Compound & Space group & System & expt. & Functional & Remark & Result \\
\hline
hexagonal Ni$_{3}$Mo$_{3}$Ge$_{2}$Si & P-6 & - & - & PET-OMat-S (machine-learned potential) & - & minimum optical phonon frequency ω$_{min}$ at the Γ point (imaginary modes negative) 112.5 cm^-1 \\
orthorhombic gold scandium fluoride (AuScF$_{4}$) & Cmmm & - & - & PBE+D3(BJ) & - & minimum optical phonon frequency ω$_{min}$ at the Γ point (imaginary modes negative) -123.3 cm^-1 \\
monoclinic lanthanum copper indium oxide (LaCu$_{2}$InO$_{4}$) & C2/m & +2% biaxial strain parallel to (001) & - & DFT (PBE) & - & minimum optical phonon frequency ω$_{min}$ at the Γ point (imaginary modes negative) 70.20 cm^-1 \\
rhombohedral CdMgSSe & R3m & - & - & PET-OMat-S (machine-learned potential) & - & minimum optical phonon frequency ω$_{min}$ at the Γ point (imaginary modes negative) 47.79 cm^-1 \\
monoclinic cobalt nickel silicide (Co$_{4}$NiSi$_{10}$) & C2/m & - & - & PET-OMat-S (machine-learned potential) & - & minimum optical phonon frequency ω$_{min}$ at the Γ point (imaginary modes negative) 120.7 cm^-1 \\
Hf2Si2PCl & P4mm & - & - & DFT (PBE) & - & minimum optical phonon frequency ω$_{min}$ at the Γ point (imaginary modes negative) 91.49 cm^-1 \\
orthorhombic B$_{2}$NP & Cmm2 & pressurized to 3 GPa & - & GFN1-xTB (tight binding) & - & minimum optical phonon frequency ω$_{min}$ at the Γ point (imaginary modes negative) -174.2 cm^-1 \\
columbite titania & - & +1.5% biaxial strain parallel to (010) & unstrained TiO2 (phase not stated): refractive index = 2.71 (average index); unstrained TiO2 (rutile, P42/mnm): electronic permittivity = 7.37 (weighted mean over directions) & DFT (PBE) & - & minimum optical phonon frequency ω$_{min}$ at the Γ point (imaginary modes negative) 110.4 cm^-1; mean electronic dielectric constant ε$_{∞}$ 7.587; directionally averaged long-wavelength refractive index 2.755 \\
PbSb$_{2}$Ti & R3m, No. 160 & - & - & DFT (PBE) & - & minimum optical phonon frequency ω$_{min}$ at the Γ point (imaginary modes negative) 22.90 cm^-1 \\
rhombohedral boron subphosphide & R-3m & pressurized to 1.5 GPa & B6P (R-3m) at ambient pressure: refractive index = 2.8 (at 589 nm, in the basal plane, 300 K) & DFT (PBE) & - & minimum optical phonon frequency ω$_{min}$ at the Γ point (imaginary modes negative) 328.9 cm^-1; mean electronic dielectric constant ε$_{∞}$ 7.535; directionally averaged long-wavelength refractive index 2.745; refractive index difference n$_{e}$ − n$_{o}$ -0.002 \\
hexagonal NiCuAl$_{2}$ intermetallic & P-6m2 & - & - & EAM (force field) & doubtful: it relaxed to a cell whose proportions differ from the given one's by over 8% & minimum optical phonon frequency ω$_{min}$ at the Γ point (imaginary modes negative) 65.92 cm^-1 \\
cubic Na$_{3}$Hg intermetallic & Fm-3m & pressurized to 1.5 GPa & - & PET-OMat-S (machine-learned potential) & - & minimum optical phonon frequency ω$_{min}$ at the Γ point (imaginary modes negative) 71.76 cm^-1 \\